Computed values

formula	symmetry	functional	hole effective mass along [001] [m0]	hole eff. mass (b direction) [m0]	effective mass of holes in the a direction [m0]
Ra2La4CuPtO10	Cmmm	DFT (r2SCAN)	2.0	3.7	12